{"formula": "reaction MoO2(acac)2* → MoO2(acac)* + acac* on Mo(110) precovered with 9.1 CO per nm²", "case": "1.75 nm² cell, acac: acetylacetonate", "xc": "rev-vdW-DF2", "remark": "DFT didn't follow the whole path", "breaking Mo-O bond distance at the TS [Å]": 2.13, "absolute value of the transition-state imaginary frequency, frozen slab [cm^-1]": 89, "Q_ads^TS (Bader, net) [e]": -1.69, "zero-point energy correction to the forward activation energy [eV]": -0.10}